DFT-HSE06 run on Ta3Mo4 [R-3m], (0001) surface, 13.0 Å film finished: theoretical energy gap = 0.0 eV
DFT-r2SCAN run on Nb2Ta3Al [R-3m] finished: electronic density of states near the Fermi level (within about 0.4 eV) = 0.889 states/eV per atom